r2SCAN+D4 predicts that hexagonal AlSr3PO3 (P6_3/mmc) has a calculated smallest valence-to-conduction band gap at the same k-point of 1.327 eV.
RPA@PBEsol predicts that Mn2FeGa (P4/mmm) (remark: doubtful: it includes the strain energy of another functional's geometry) has a ΔEf of -0.06 eV per atom.
evGW0@r2SCAN predicts that AsNO (Cc) (on the lattice of PNO) has a calculated energy gap of 5.06 eV.
SevenNet-0 (machine-learned potential) predicts that monoclinic ordered Hf0.75Ti0.25O2 (C2/m) (-1.6% (001) biaxial strain) has an energy difference ΔE with respect to the unstrained lattice of 5.404 meV/atom and a mean biaxial stress (tension positive) of -4.434 GPa.
r2SCAN+D4 gives Ba6In4AsP7 (P1) a volume of 30.3 Å3/atom.
r2SCAN+SOC gives tetragonal PbHgCu2Te4 (I-42m) (remark: doubtful: it includes the strain energy of another functional's geometry) a ΔEf of -0.16 eV per atom.
rVV10 gives monoclinic As2Se3 (C2/m) (+1.5% uniaxial deformation along [100]) (remark: without LO-TO splitting) a highest Γ-point phonon frequency of 227 1/cm.
DFT-r2SCAN gives tetragonal ordered In0.8Al0.2Sb (I-4m2) an electron effective mass m* of 0.02 m_0.
DFT-PBEsol gives MgHfIrRh (F-43m) a bulk elastic modulus of 187 GPa.
rev-vdW-DF2 predicts that tetragonal ZnIr3 (P4/mmm) has a DOS near EF (about ±0.2 eV) of 0.711 states/eV per atom and an average electron speed at the Fermi level of 4.980 10⁵ m/s.
PET-MAD-S 1.6+D3(BJ) (machine-learned potential) gives B-V2O5 (shear strain of +1.5% between the [001] and [010] directions) an energy difference ΔE with respect to the unstrained lattice of 0.396 meV/atom and a σ_shear of 0.762 GPa.
HISS gives rhombohedral Au3In2Sb5 (R3m) a volume of 30.9 Å3/atom.